Simulation summary

When a Ga atom (neighbours O at 1.86, 1.87 and 1.87 Å; H at 1.53 Å; nearest metal Ga at 2.95 Å; 1.53 Å from the defect) at an O vacancy holding one H (charge 0; as H on metal; the missing O was bonded to 3 Ga; nearest metals Ga at 1.8 Å, Ga at 2.0 Å, Ga at 2.1 Å, Ga at 3.2 Å and Ga at 3.4 Å) in a-Ga$_2$O$_3$ is calculated with LAK on r2SCAN geometries (remark: not checked against measurements; a learned potential made the glass; the isotropic part lacks core polarization; this form is never the stable one in HSE06), the ⁶⁹Ga isotropic HFC constant is 222 MHz, the principal hyperfine parameter A$_{ii}$(⁶⁹Ga), smallest by absolute value is 209 MHz, the intermediate-magnitude principal value of the ⁶⁹Ga hyperfine tensor is 211 MHz and the largest-magnitude principal component of the gallium-69 hyperfine interaction is 247 MHz.

When a Ga atom (neighbours O at 1.83, 1.85, 1.86 and 1.87 Å; nearest metal Zn at 3.08 Å; 2.39 Å from the defect) at interstitial H (charge 0; as H on metal; nearest metals Zn at 1.7 Å, Ga at 2.4 Å, In at 2.7 Å, Zn at 2.8 Å and Ga at 2.9 Å) in a-InGaZnO$_4$ is calculated with LAK on r2SCAN geometries (remark: a learned potential made the glass; the structure isn't a minimum in HSE06; the isotropic part lacks core polarization; this form is never the stable one in HSE06), the ⁶⁹Ga isotropic HFC constant is -46.5 MHz, the principal hyperfine parameter A$_{ii}$(⁶⁹Ga), smallest by absolute value is -45.4 MHz, the intermediate-magnitude principal value of the ⁶⁹Ga hyperfine tensor is -45.6 MHz and the largest-magnitude principal component of the gallium-69 hyperfine interaction is -48.6 MHz.

When a Ga atom (neighbours O at 1.82, 1.91 and 1.96 Å; nearest metal Ga at 3.10 Å; 2.02 Å from the defect) with the most spin in its sphere at an O vacancy holding one H (charge 0; as H on metal; the missing O was bonded to 3 Ga; nearest metals Ga at 1.8 Å, Ga at 2.0 Å, Ga at 2.1 Å, Ga at 3.2 Å and Ga at 3.4 Å) in amorphous Ga-Zn mixed oxide with a molar Ga-to-Zn ratio of 5:1 is calculated with LAK on r2SCAN geometries (remark: not checked against measurements; a learned potential made the glass; it may ionize in a larger cell; the isotropic part lacks core polarization; this form is never the stable one in HSE06), the ⁶⁹Ga isotropic HFC constant is 4760 MHz, the principal hyperfine parameter A$_{ii}$(⁶⁹Ga), smallest by absolute value is 4687 MHz, the intermediate-magnitude principal value of the ⁶⁹Ga hyperfine tensor is 4689 MHz and the largest-magnitude principal component of the gallium-69 hyperfine interaction is 4906 MHz.

We ran HSE06 on r2SCAN geometries on a Ga atom (neighbours O at 1.83, 1.86, 1.88 and 1.93 Å; nearest metal Zn at 2.79 Å; 3.61 Å from the defect) at interstitial H (charge 0; as H on metal; nearest metals Zn at 1.7 Å, Ga at 2.8 Å, Ga at 2.8 Å, Zn at 3.0 Å and Zn at 3.1 Å) in non-crystalline In–Ga–Zn oxide with [In]:[Ga]:[Zn] = 1:3:2 (remark: a learned potential made the glass; the structure isn't a minimum in HSE06; this method's Ga and In couplings were 30 to 70% too small in two measured radicals; the isotropic part lacks core polarization; this form is never the stable one in HSE06) and found that its ⁶⁹Ga isotropic HFC constant is -26.6 MHz, its principal hyperfine parameter A$_{ii}$(⁶⁹Ga), smallest by absolute value is -24.9 MHz, its intermediate-magnitude principal value of the ⁶⁹Ga hyperfine tensor is -27.0 MHz and its largest-magnitude principal component of the gallium-69 hyperfine interaction is -28.0 MHz.

We ran LAK on r2SCAN geometries on a Ga atom (neighbours O at 1.83, 1.85 and 1.86 Å; nearest metal Ga at 3.10 Å; 1.73 Å from the defect) with the most spin in its sphere at an O vacancy (charge +1; the missing O was bonded to 2 In and 1 Ga; nearest metals Ga at 1.7 Å, In at 2.1 Å, In at 2.4 Å, Ga at 3.4 Å and Zn at 3.5 Å) in non-crystalline In–Ga–Zn oxide with [In]:[Ga]:[Zn] = 3:1:2 (remark: not checked against measurements; a learned potential made the glass; the isotropic part lacks core polarization; this form is never the stable one in HSE06) and found that its ⁶⁹Ga isotropic HFC constant is 1802 MHz, its principal hyperfine parameter A$_{ii}$(⁶⁹Ga), smallest by absolute value is 1736 MHz, its intermediate-magnitude principal value of the ⁶⁹Ga hyperfine tensor is 1739 MHz and its largest-magnitude principal component of the gallium-69 hyperfine interaction is 1932 MHz.

We ran HSE06 on r2SCAN geometries on a Ga atom (neighbours O at 1.82, 1.83, 1.84 and 1.90 Å; nearest metal Ga at 3.05 Å; 4.78 Å from the defect) at an O vacancy holding one H (charge 0; as H on metal; the missing O was bonded to 3 Ga; nearest metals Ga at 1.6 Å, Ga at 1.9 Å, Ga at 2.1 Å, Ga at 3.6 Å and Ga at 3.6 Å) in amorphous Ga-Zn oxide (Ga:Zn = 2:1) (remark: not checked against measurements; a learned potential made the glass; this method's Ga and In couplings were 30 to 70% too small in two measured radicals; the isotropic part lacks core polarization; this form is never the stable one in HSE06) and found that its ⁶⁹Ga isotropic HFC constant is 57.8 MHz, its principal hyperfine parameter A$_{ii}$(⁶⁹Ga), smallest by absolute value is 55.8 MHz, its intermediate-magnitude principal value of the ⁶⁹Ga hyperfine tensor is 56.0 MHz and its largest-magnitude principal component of the gallium-69 hyperfine interaction is 61.6 MHz.

When a Ga atom (neighbours O at 1.84, 1.85, 1.87 and 1.89 Å; nearest metal Ga at 3.02 Å; 4.6 Å from the defect) at an O vacancy (charge +1; the missing O was bonded to 1 Ga and 2 Zn; nearest metals Ga at 1.6 Å, Zn at 1.9 Å, Zn at 1.9 Å, Zn at 3.4 Å and Zn at 3.5 Å) in amorphous Ga-Zn oxide (Ga:Zn = 1:1) is calculated with r2SCAN (remark: not checked against measurements; a learned potential made the glass; this method's Ga and In couplings were 30 to 70% too small in two measured radicals; the isotropic part lacks core polarization; this form is never the stable one in HSE06), the ⁶⁹Ga isotropic HFC constant is 83.0 MHz, the principal hyperfine parameter A$_{ii}$(⁶⁹Ga), smallest by absolute value is 80.3 MHz, the intermediate-magnitude principal value of the ⁶⁹Ga hyperfine tensor is 80.7 MHz and the largest-magnitude principal component of the gallium-69 hyperfine interaction is 87.8 MHz.